DFT results

Q: What does ωB97M-V//ωB97X-D3(BJ) give for the gas-phase protonolysis CuI + HN(CH3)2 → Cu(N(CH3)2) + HI (remark: this method missed its lab check on transition metals' reaction enthalpies)?
A: The 298 K reaction enthalpy is 193.0 kJ mol⁻¹, the reaction Gibbs energy ΔrG at 100 °C and 1 bar is 194.4 kJ mol⁻¹, the reaction Gibbs energy ΔrG at 200 °C and 1 bar is 194.5 kJ mol⁻¹, the reaction Gibbs energy ΔrG at 300 °C and 1 bar is 194.5 kJ mol⁻¹ and the reaction Gibbs energy ΔrG at 400 °C and 1 bar is 194.3 kJ mol⁻¹.